{"compound": "RhSn2", "space_group": "I4/mcm", "system": "on the lattice of CoSn2", "method": "r²SCAN", "mean distance to the nearest neighbour [Å]": 2.727, "mean distance from the Rh site to its 10 nearest neighbours [Å]": 2.728}
{"compound": "cubic MnRh2Sb", "space_group": "Fm-3m", "system": "in the MnCo2Sb lattice", "method": "r²SCAN", "mean distance to the nearest neighbour [Å]": 2.587, "mean distance from the Rh site to its 8 nearest neighbours [Å]": 2.587}
{"compound": "Fe2CoNiPd4P4", "space_group": "I-42m", "system": "+2.25% shear strain between [100] and [001]", "method": "r²SCAN", "mean distance to the nearest neighbour [Å]": 2.224, "shortest distance from Co to its first shell of neighbours [Å]": 2.164, "longest distance from Co to its first shell of neighbours [Å]": 2.169}
{"compound": "YTaAl4", "space_group": "F-43m", "system": "on the lattice of ScTaAl4", "method": "r²SCAN", "mean distance to the nearest neighbour [Å]": 2.739, "mean distance from the Y site to its 16 nearest neighbours [Å]": 3.082}
{"compound": "MnP-type nickel monosilicide", "system": "+2% uniaxial deformation along [100], cell otherwise fixed", "method": "r²SCAN", "mean distance to the nearest neighbour [Å]": 2.278, "shortest distance from Ni to its first shell of neighbours [Å]": 2.278, "longest distance from Ni to its first shell of neighbours [Å]": 2.707}
{"compound": "rhombohedral Sc2InGaN4", "space_group": "R3m", "system": "+2.4% uniaxial deformation along [0001], cell otherwise fixed", "method": "GGA-PBEsol", "mean distance to the nearest neighbour [Å]": 2.225, "shortest distance from N to its first shell of neighbours [Å]": 2.182, "longest distance from N to its first shell of neighbours [Å]": 2.325}
{"compound": "monoclinic scandium phosphate", "space_group": "P21/c", "system": "in the ScSbO4 lattice", "method": "r²SCAN", "mean distance to the nearest neighbour [Å]": 1.754, "mean distance from the P site to its 6 nearest neighbours [Å]": 1.883}
{"compound": "infinite-layer SrCuO2", "system": "+2.25% [110]/[001] shear strain", "method": "r²SCAN", "mean distance to the nearest neighbour [Å]": 2.111, "shortest distance from Sr to its first shell of neighbours [Å]": 2.585, "longest distance from Sr to its first shell of neighbours [Å]": 2.626}